Calculated properties

Task: estimate the HSE06 result for orthorhombic MnFeInGa [Pmmm] ((010) plane strained biaxially by -1%).
Answer: near-Fermi-level density of states (DOS, window half-width ≈ 0.2 eV) 0.273 states/eV per atom, spin polarization near the Fermi level 4.38 %, largest atomic spin magnetic moment 4.185 μB, E(ε) − E(0) 1.933 meV per atom and mean in-plane normal stress in the tension-positive convention -2.055 GPa

Q: What does vdW-DF3-opt1 give for CuZn2Ga [P4/mmm]?
A: The near-Fermi-level density of states (DOS, window half-width ≈ 0.2 eV) is 0.298 states/eV per atom.

Q: What does BEEF-vdW give for tetragonal Al₂ScPd₃ [P4/mmm]?
A: The near-Fermi-level density of states (DOS, window half-width ≈ 0.2 eV) is 0.497 states/eV per atom.

Q: What does LDA (VWN) give for hexagonal V₄InC₂As [P6̄m2]?
A: The near-Fermi-level density of states (DOS, window half-width ≈ 0.2 eV) is 0.658 states/eV per atom.

Q: What does mBEEF give for In3AlAsSb3 [P3m1] (on the lattice of Ga3AlAsSb3)?
A: The near-Fermi-level density of states (DOS, window half-width ≈ 0.2 eV) is 0.018 states/eV per atom.

Q: What does WC give for hexagonal ordered Ti₀.₇₅Zr₀.₂₅C [P6̄m2]?
A: The near-Fermi-level density of states (DOS, window half-width ≈ 0.2 eV) is 0.143 states/eV per atom.

Q: What does OFR2 give for monoclinic ordered Hf₀.₅Ti₀.₅GeSi [C2]?
A: The near-Fermi-level density of states (DOS, window half-width ≈ 0.2 eV) is 0.342 states/eV per atom.

Q: What does r2SCAN give for monoclinic ordered Pd₂In₀.₅Ga₀.₅Al₂ [C2/m] (at p = 9 GPa)?
A: The near-Fermi-level density of states (DOS, window half-width ≈ 0.2 eV) is 0.227 states/eV per atom.

Task: estimate the revTPSS result for tetragonal CaZnPN [P4/nmm].
Answer: near-Fermi-level density of states (DOS, window half-width ≈ 0.2 eV) 0.192 states/eV per atom

Q: What does PBEsol give for rhombohedral BaPdNiSi [R3m]?
A: The near-Fermi-level density of states (DOS, window half-width ≈ 0.2 eV) is 0.651 states/eV per atom, the mean Fermi speed is 5.004 10⁵ m/s, the Voigt–Reuss–Hill shear modulus is 24.15 GPa, the Young's modulus (Voigt–Reuss–Hill average) is 65.18 GPa, the C11 is 127.7 GPa and the C12 is 60.13 GPa.

Task: estimate the PBEsol result for hexagonal YNi₃Au₂ [P6/mmm].
Answer: near-Fermi-level density of states (DOS, window half-width ≈ 0.2 eV) 0.904 states/eV per atom, Voigt–Reuss–Hill shear modulus 67.40 GPa, Young's modulus (Voigt–Reuss–Hill average) 177.2 GPa, C11 245.2 GPa, C12 116.0 GPa and C13 101.0 GPa

Q: What does r2SCAN give for tetragonal ZrAgSn [I4mm]?
A: The near-Fermi-level density of states (DOS, window half-width ≈ 0.2 eV) is 0.586 states/eV per atom, the mean Fermi speed is 4.829 10⁵ m/s, the direction-averaged Drude plasma frequency is 4.679 eV, the Drude plasma frequency for light polarized in the basal plane is 5.151 eV, the Drude plasma frequency for light polarized along c is 3.554 eV and the orientationally averaged ρλ figure of merit is 12.82 10⁻¹⁶ Ω m².

Q: What does HSE06 give for RhAl [P42/mmc]?
A: The near-Fermi-level density of states (DOS, window half-width ≈ 0.2 eV) is 0.349 states/eV per atom.

Task: estimate the LDA result for B2 MnPd (+2% biaxial strain parallel to (110), zero out-of-plane strain) (remark: not the ground state).
Answer: near-Fermi-level density of states (DOS, window half-width ≈ 0.2 eV) 0.665 states/eV per atom, spin polarization near the Fermi level -60.36 %, largest atomic spin magnetic moment 3.737 μB, E(ε) − E(0) 12.81 meV per atom and mean in-plane normal stress in the tension-positive convention 6.969 GPa
Measurements on unstrained MnPd (P4/mmm) find an ordered moment of 4.4 μB (for Mn, neutron diffraction).

Task: estimate the LDA result for cubic WV₂ [Fd3̄m] (in the TaV₂ lattice).
Answer: near-Fermi-level density of states (DOS, window half-width ≈ 0.2 eV) 0.555 states/eV per atom

Task: estimate the AM05 result for rhombohedral Nb₂Cr₃Mo [R3̄m].
Answer: near-Fermi-level density of states (DOS, window half-width ≈ 0.2 eV) 1.209 states/eV per atom

Task: estimate the WC result for cubic Fe [Fm3̄m] (at p = 7.5 GPa) (remark: doubtful).
Answer: near-Fermi-level density of states (DOS, window half-width ≈ 0.2 eV) 1.567 states/eV per atom and mean Fermi speed 3.845 10⁵ m/s

Task: estimate the revTPSS result for orthorhombic ordered AgGe₀.₅Si₀.₅Te₂ [Fmm2].
Answer: near-Fermi-level density of states (DOS, window half-width ≈ 0.2 eV) 0.038 states/eV per atom

Task: estimate the PBEsol result for rhombohedral Ta₂V₃Mn [R3̄m].
Answer: near-Fermi-level density of states (DOS, window half-width ≈ 0.2 eV) 0.464 states/eV per atom

Task: estimate the PBEsol result for tetragonal AgZr₂Au₃ [P4/mmm].
Answer: near-Fermi-level density of states (DOS, window half-width ≈ 0.2 eV) 0.869 states/eV per atom, direction-averaged Drude plasma frequency 5.138 eV, Drude plasma frequency for light polarized in the basal plane 5.396 eV, orientationally averaged ρλ figure of merit 9.423 10⁻¹⁶ Ω m², (ρλ)_ab 8.208 10⁻¹⁶ Ω m² and ρ_0λ along c 13.38 10⁻¹⁶ Ω m²

Task: estimate the HISS result for MnP-type NiSi [Pnma] (+2.25% uniaxial strain along [010], other dimensions held).
Answer: near-Fermi-level density of states (DOS, window half-width ≈ 0.2 eV) 0.165 states/eV per atom, E(ε) − E(0) 5.259 meV per atom and axial stress under uniaxial loading (tensile positive) 6.143 GPa

Q: What does PBEsol give for monoclinic YN₂ [C2/c] (in the LaN₂ lattice)?
A: The near-Fermi-level density of states (DOS, window half-width ≈ 0.2 eV) is 0.463 states/eV per atom, the direction-averaged Drude plasma frequency is 4.490 eV and the orientationally averaged ρλ figure of merit is 12.39 10⁻¹⁶ Ω m².

Q: What does r2SCAN+rVV10 give for tetragonal Fe₂CrCSn [P4/mmm] ([001] axis strained by +3%, remaining dimensions unchanged)?
A: The near-Fermi-level density of states (DOS, window half-width ≈ 0.2 eV) is 0.681 states/eV per atom, the spin polarization near the Fermi level is -10.87 % and the largest atomic spin magnetic moment is 2.823 μB.

Task: estimate the HSE06 result for hexagonal HfCuAl [P6̄m2].
Answer: near-Fermi-level density of states (DOS, window half-width ≈ 0.2 eV) 0.385 states/eV per atom, Voigt–Reuss–Hill shear modulus 76.40 GPa, Young's modulus (Voigt–Reuss–Hill average) 190.7 GPa, C11 229.4 GPa, C12 62.48 GPa and C13 95.49 GPa

Q: What does PBEsol give for tetragonal Ca₄AuGa [P4/mmm]?
A: The near-Fermi-level density of states (DOS, window half-width ≈ 0.2 eV) is 0.716 states/eV per atom, the direction-averaged Drude plasma frequency is 3.906 eV, the Drude plasma frequency for light polarized in the basal plane is 4.021 eV, the Drude plasma frequency for light polarized along c is 3.665 eV, the orientationally averaged ρλ figure of merit is 19.26 10⁻¹⁶ Ω m² and the (ρλ)_ab is 18.52 10⁻¹⁶ Ω m².

Task: estimate the SOGGA result for hexagonal CaRh₃Sn₂ [P6mm] (remark: doubtful).
Answer: near-Fermi-level density of states (DOS, window half-width ≈ 0.2 eV) 0.515 states/eV per atom

Task: estimate the PBEsol result for TaNb3RuN5 [P3m1].
Answer: near-Fermi-level density of states (DOS, window half-width ≈ 0.2 eV) 0.421 states/eV per atom

Task: estimate the WC result for tetragonal Ti₄WPd₃ [P4/mmm].
Answer: near-Fermi-level density of states (DOS, window half-width ≈ 0.2 eV) 1.214 states/eV per atom

Task: estimate the optB88-vdW result for rhombohedral Sn₂Ge₅Pb [R3m].
Answer: near-Fermi-level density of states (DOS, window half-width ≈ 0.2 eV) 0.175 states/eV per atom

Q: What does HSE06 give for orthorhombic TaNb₂Co₂Mo [Cmmm]?
A: The near-Fermi-level density of states (DOS, window half-width ≈ 0.2 eV) is 0.682 states/eV per atom.

Task: estimate the LDA result for tetragonal HfZr₂Cu [P4/mmm] (+1.6% biaxial strain parallel to (001), zero out-of-plane strain).
Answer: near-Fermi-level density of states (DOS, window half-width ≈ 0.2 eV) 0.840 states/eV per atom, mean Fermi speed 2.966 10⁵ m/s, E(ε) − E(0) 7.738 meV per atom and mean in-plane normal stress in the tension-positive convention 4.017 GPa

Task: estimate the MS2 result for inverse Heusler Ti₂CoGa (remark: doubtful).
Answer: near-Fermi-level density of states (DOS, window half-width ≈ 0.2 eV) 0.785 states/eV per atom, mean Fermi speed 1.740 10⁵ m/s, spin polarization near the Fermi level 95.55 % and largest atomic spin magnetic moment 1.244 μB